| formula | space group | case | method | remark | result |
|---|---|---|---|---|---|
| clean ruthenium (0001) surface | - | inhibitor layer of isopropanol (bound by iPrOH → C3H7O* + ½ H2), 1.57 nm² of surface per supercell | r2SCAN+rVV10 | this method missed its lab check on layers' densities and losses | reaction energy per added molecule (from 0 to 0.6 per nm²) -1.24 eV; reaction energy per added molecule (from 0.6 to 1.3 per nm²) -1.24 eV; reaction energy per added molecule (from 1.3 to 1.9 per nm²) -1.20 eV; reaction energy per added molecule (from 1.9 to 2.5 per nm²) -1.21 eV; reaction energy per added molecule (from 2.5 to 3.2 per nm²) -1.03 eV; reaction energy per added molecule (from 3.2 to 3.8 per nm²) -0.86 eV |
| AlMe3 adsorbed on Si(100)-(2×1), with one OH and one H on each dimer, and every OH on the same side of the row | - | molecular adsorption, coverage 0.85 nm⁻² | r2SCAN+rVV10 | not checked against measurements; counts from the monomer, though the vapour can be largely dimers; at best metastable, as a reacted form is lower in r2SCAN+rVV10 | adsorption energy (negative if bound) -1.30 eV |
| SbEt3 adsorbed on α-cristobalite SiO2(101) with 4.9 single silanols per nm² | - | coverage 0.61 per nm², intact | RPBE-D3//r2SCAN+rVV10 | the same calculation in r2SCAN+rVV10 missed its lab check | adsorption energy (negative if bound) -0.62 eV |
| CH2CHCCH* → CHCHCCH* + H* on Cu(111) | - | - | rev-vdW-DF2 | - | C-H distance in the transition state (breaking bond) 1.79 Å; magnitude of the transition state's imaginary frequency (rigid slab) 1007 cm-1; net Bader charge on the adsorbate in the transition state -0.89 e; zero-point correction to the forward barrier -0.19 eV |
| fluorinated β-Ga2O3(010), with 11.6 F per nm² | - | ligand transfer F* + AlH(CH3)2 → H* + AlF(CH3)2, which hands H to a top Ga atom (originally bonded to 3 F and 2 O), 1.37 nm² cell | r2SCAN+rVV10 | not checked against measurements; the surface is metastable, as it has a lower form | adsorption energy before reaction (negative if bound) -2.85 eV; reaction energy (from the separated reactants to the separated products) -1.05 eV; reaction energy (from the separated reactants to the adsorbed products, before desorption) -2.51 eV; desorption energy of the gaseous product 1.46 eV |
| clean GaAs(110) with adsorbed HCl | - | molecular adsorption, coverage 0.74 nm⁻² | RPA@PBEsol//r2SCAN+rVV10 | not checked against measurements; at best metastable, as a reacted form is lower in r2SCAN+rVV10 | adsorption energy (negative if bound) -0.21 eV |
| dissociative ionization of gaseous BCl(PH3) into B(PH3) + Cl⁺ + 2 e⁻ by electron impact | - | - | ωB97M-V//ωB97X-D3(BJ) | not checked against measurements; a ground state's spin is unsure; the neutral has a lower form | thermochemical threshold energy at 0 K 17.96 eV |
| gas-phase dissociative electron attachment e⁻ + SiH3CH2SiH2Me → SiH3CH2SiHCH3 + H⁻ | - | parent molecule: 1,3-disilabutane | B2GP-PLYP-D3(BJ)//ωB97X-D3(BJ) | not checked against measurements | thermochemical threshold energy at 0 K 3.33 eV |
| aqueous conversion of [Zn(C3H4N2)2(H2O)4]²⁺ (octahedral, singlet, ligand bound by 2 ring N, protonated at ring N ×2) to [Zn(C3H4N2)2(H2O)2]²⁺ (tetrahedral, singlet, ligand bound by 2 ring N, protonated at ring N ×2) | - | balanced by liquid water; ligand, in any protonation state: imidazole | r2SCAN-D4/SMD//B3LYP-D4 with no outer waters | not checked against measurements | standard Gibbs energy change at 25 °C -1.5 kJ/mol |
| In-Ga-Zn oxide (amorphous, 10:1:1 metal atomic ratio) | - | O atom (bonded to 4 In at 2.18 to 2.36 Å), quenched structure 2, no defects | HSE06 on r2SCAN geometries | such values missed their lab check; a learned potential made the glass | quadrupole coupling C_Q of ¹⁷O -2.56 MHz |
| Os2Al3 | I4/mmm, #139 | N at an interstitial site (N_i) | r²SCAN | not checked against measurements | formation energy relative to that of N's most stable site (extreme Os-rich limit, where a native defect costs no energy) 0.00 eV; formation energy relative to that of N's most stable site (extreme Al-rich limit, where a native defect costs no energy) 0.00 eV; formation energy relative to that of N's most stable site (chemical potentials midway between their two extremes) 0.00 eV |
| wurtzite GaN | - | F–Al defect pair (F_i–Al_Ga), defect charge of -1 | r²SCAN | - | Bader charge of N (one atom 1.9 Å from the defect's centre) -1.74 e; Bader charge of N (mean over 2 atoms 2.0 Å from the defect's centre) -1.77 e; Bader charge of Ga (mean over 2 atoms 2.4 Å from the defect's centre) 1.68 e; Bader charge of Ga (mean over 2 atoms 2.7 Å from the defect's centre) 1.61 e; Bader charge of N (one atom 2.9 Å from the defect's centre) -1.78 e; Bader charge of N (mean over 3 atoms 3.0 Å from the defect's centre) -1.59 e |
| gas-phase dissociative ionization e⁻ + SiMe2(OEt)2 → SiMe2(OEt)⁺ + OEt + 2 e⁻ | - | - | PBE0-D3(BJ)//ωB97X-D3(BJ) | not checked against measurements; a structure keeps a stray imaginary mode | thermochemical threshold energy at 0 K 10.79 eV |
| Ru atom dissolved interstitially in amorphous ZrB2 | - | inserted into the largest voids, then relaxed, average over sites | r²SCAN | a learned potential made the glass | Bader charge of Ru (at the easiest hop's saddle) -0.60 e; Bader volume of Ru (at the easiest hop's saddle) 17.4 Å³; magnetic moment of Ru (at the easiest hop's saddle) 0.0 μB; distance from Ru to its nearest atom (at the easiest hop's saddle) 2.09 Å |
| In-Ga-Zn oxide (amorphous, 5:1:6 metal atomic ratio) | - | Zn atom (bonded to 4 O; 3.35 Å from the defect) at an O vacancy holding one H (charge +1; as H on metal; the missing O was bonded to 1 In, 1 Ga and 1 Zn; nearest metals Zn at 1.8 Å, Ga at 2.0 Å, In at 2.7 Å, Zn at 3.3 Å and Zn at 3.4 Å) | r²SCAN | such values missed their lab check; a learned potential made the glass | quadrupole coupling C_Q of ⁶⁷Zn 23.0 MHz; field-gradient asymmetry η 0.50 |
| V2AlC | P63/mmc, #194 | Cu at an interstitial site (Cu_i) | RPBE on r2SCAN geometries | not checked against measurements | solution energy (against bulk Cu) 2.06 eV |
| clean tungsten (110) surface | - | reaction HfCpCl3 → C5H4Cl3Hf* + H* (by C-H scission; HfCpCl3 = trichloro(cyclopentadienyl)hafnium) at a full inhibitor layer of aniline (bound by aniline → C6H6N* + ½ H2; 2.0 per nm²), 1.48 nm² of surface per supercell | r2SCAN+rVV10 | not checked against measurements | transition-state energy (relative to the separated reactants) -0.72 eV; activation barrier (from the adsorbed state) 0.37 eV; shift of the transition-state energy by the inhibitor (inhibited less uninhibited surface, each at its best site) 2.18 eV; reaction energy (from the separated reactants to the adsorbed products) -1.09 eV |
| HBr on the bare (111) surface of bixbyite In2O3 | - | molecular adsorption, coverage 0.56 nm⁻² | ωB97M-V//r2SCAN+rVV10 | not checked against measurements; at best metastable, as a reacted form is lower in r2SCAN+rVV10 | adsorption energy (negative if bound) -0.49 eV |
| wurtzite GaN containing 4.17 at.% erbium relative to total cations | - | cell and ions relaxed to zero stress, one Ga46Er2N48 SQS cell, single ferroelectric domain | HSE06 | not checked against measurements | piezoelectric constant e33 0.87 C/m²; piezoelectric constant e31 -0.44 C/m²; piezoelectric constant e15 -0.30 C/m²; piezoelectric constant e31,f of a clamped film -0.68 C/m² |
| gas-phase DEA reaction TeCl2 + e⁻ → TeCl + Cl⁻ | - | - | B2GP-PLYP-D3(BJ)//ωB97X-D3(BJ) | not checked against measurements | thermochemical threshold energy at 0 K -1.04 eV |
| fluorinated wurtzite ZnO(10-10), with 11.9 F per nm² | - | Hf atom (in Cl3Hf; bonded to 3 Cl, and to 2 F and O of the surface) of reacted HfCl4 (split into Cl3Hf (on F, O and Zn) and Cl (on Zn)), coverage 0.75 per nm² | PBEsol ΔSCF on r2SCAN+rVV10 geometries | not checked against measurements; the surface is metastable, as it has a lower form; other products may be lower; less sure, as electrons probably drifted into a level that the hole pulls down; less sure for a transition metal in a compound | core-level Hf 4f7/2 binding-energy shift (relative to Hf bonded to 4 Cl in gaseous HfCl4) -0.31 eV |
| LaPd2Al3 | P6/mmm | r2SCAN structure | HSE06 | - | mean Fermi velocity 8.37 ×10⁵ m/s |
| beta-Si3N4 | - | Si on the N site (Si_N), N site, CN = 3 (Si), d_avg = 1.73 Å, M = 1 μB (q = +2), 0 μB (q = +1) | HSE06 | - | mass-weighted displacement ΔQ between the charge states (+2/+1) 1.16 amu^½ Å; largest displacement of an atom between the charge states (+2/+1) 0.11 Å |
| amorphous InGaZnO4 of low density (5.24 g/cm³) | - | O atom (neighbours Ga at 1.86 Å (which has 3 O), Ga at 1.88 Å (4 O), In at 2.24 Å (6 O); 3.08 Å from the defect) at an O vacancy (charge +1; the missing O was bonded to 1 Ga and 2 Zn; nearest metals Ga at 1.9 Å, Zn at 2.3 Å, Zn at 2.3 Å, Zn at 3.1 Å and In at 3.7 Å) | r²SCAN | not checked against measurements; a learned potential made the glass; this form is never the stable one in HSE06 | isotropic ¹⁷O hyperfine coupling -86.0 MHz; principal ¹⁷O hyperfine value (smallest in size) -76.0 MHz; principal ¹⁷O hyperfine value (middle in size) -77.0 MHz; principal ¹⁷O hyperfine value (largest in size) -103 MHz |